Computed values

With r²SCAN, we obtain for RuNiPt2 (P4/mmm, No. 123) a mean density of states in a window of roughly ±0.2 eV centred on E_F of 1.072 states/eV per atom, an average Fermi velocity of 2.698 10⁵ m/s, an electron spin polarization in an energy window around E_F of -30.00 % and a largest single-site spin moment (m_max) of 1.168 μB.
With PBEsol+D3(BJ), we obtain for Cd3In (Immm, No. 71) a mean density of states in a window of roughly ±0.2 eV centred on E_F of 0.294 states/eV per atom and an average Fermi velocity of 12.97 10⁵ m/s.
With WC, we obtain for NbP (Fm-3m, No. 225) (remark: doubtful) a mean density of states in a window of roughly ±0.2 eV centred on E_F of 0.726 states/eV per atom and an average Fermi velocity of 6.815 10⁵ m/s.
With PBE, we obtain for AuGa2 (Fm-3m, No. 225) a mean density of states in a window of roughly ±0.2 eV centred on E_F of 0.329 states/eV per atom, an average Fermi velocity of 11.07 10⁵ m/s, an orientationally averaged unscreened plasma frequency of 7.464 eV and a ρ × λ (directional average) of 10.32 10⁻¹⁶ Ω m².
With LDA, we obtain for PbSiCSn (Pmm2, No. 25) (+2% uniaxial strain along [010]) a mean density of states in a window of roughly ±0.2 eV centred on E_F of 0.284 states/eV per atom and an average Fermi velocity of 8.522 10⁵ m/s.
With PBE+D3(BJ), we obtain for Hf2TaS3Se3 (P3m1, No. 156) (-2.4% biaxial strain in the (0001) plane) a mean density of states in a window of roughly ±0.2 eV centred on E_F of 0.297 states/eV per atom, an elastic strain energy of 13.71 meV atom⁻¹ and an average in-plane stress (tensile positive) of -4.025 GPa.
Calculations on Ti6GaSn (P-6m2, No. 187) with PBEsol (remark: doubtful) yield a mean density of states in a window of roughly ±0.2 eV centred on E_F of 0.821 states/eV per atom.
With PBE, we obtain for Nb3Co3Ge2Si (P-62m, No. 189) a mean density of states in a window of roughly ±0.2 eV centred on E_F of 0.690 states/eV per atom, an electron spin polarization in an energy window around E_F of 11.15 % and a largest single-site spin moment (m_max) of 0.489 μB.
With LDA, we obtain for ordered W0.25Mo0.75N (P-3m1, No. 164) (+1% uniaxial strain along [1-100]) a mean density of states in a window of roughly ±0.2 eV centred on E_F of 0.430 states/eV per atom, an elastic strain energy of 1.335 meV atom⁻¹ and a uniaxial stress (tension positive) of 5.016 GPa.
With PBEsol, we obtain for PdPtTe2 (P-3m1, No. 164) a mean density of states in a window of roughly ±0.2 eV centred on E_F of 0.521 states/eV per atom and an average Fermi velocity of 5.613 10⁵ m/s.
With r²SCAN, we obtain for RhPt (R-3m, No. 166) a mean density of states in a window of roughly ±0.2 eV centred on E_F of 1.542 states/eV per atom and an average Fermi velocity of 4.631 10⁵ m/s.
Calculations on SnTiC2 (R-3m) (on the lattice of SnTiN2) with PBEsol yield a mean density of states in a window of roughly ±0.2 eV centred on E_F of 0.488 states/eV per atom and an average Fermi velocity of 5.023 10⁵ m/s.
With PBE, we obtain for GeSi4C5 (Cm) (+1.5% biaxial strain in the (100) plane) a mean density of states in a window of roughly ±0.2 eV centred on E_F of 0.092 states/eV per atom.
Calculations on In3AsSb2 (P3m1, No. 156) with PBE (remark: doubtful) yield a mean density of states in a window of roughly ±0.2 eV centred on E_F of 0.035 states/eV per atom.
Calculations on TaMo6 (Fmmm) (+3% uniaxial strain along [010], other dimensions held) with PBE yield a mean density of states in a window of roughly ±0.2 eV centred on E_F of 0.562 states/eV per atom and a uniaxial stress (tension positive) of 10.55 GPa.
With LDA (VWN), we obtain for Ni2PdIn3 (Cmmm) (+3% biaxial strain in the (001) plane) a mean density of states in a window of roughly ±0.2 eV centred on E_F of 0.553 states/eV per atom.